LDA predicts that As3P (space group R-3m) has a mixing energy relative to As and P in the R-3m structure of 32.44 meV atom⁻¹, a G_H of 45.46 GPa, an E_Hill of 109.9 GPa, an elastic stiffness constant C11 of 156.2 GPa, an elastic stiffness constant C12 of 44.54 GPa and an elastic stiffness constant C13 of 35.40 GPa.